First-principles data

clean β-Ga2O3(010) surface, ligand transfer O* + Hacnac → O-H* + acnac* (acnac = 4-iminopent-2-en-2-olate), which hands acnac to a top Ga atom (originally bonded to 3 O), periodic surface cell, 1.37 nm² in area by r2SCAN+rVV10 (remark: the surface is metastable, as it has a lower form) => d(O–Ga) of the new bond in the product 1.84 Å, d(H–O) of the new bond in the product 0.98 Å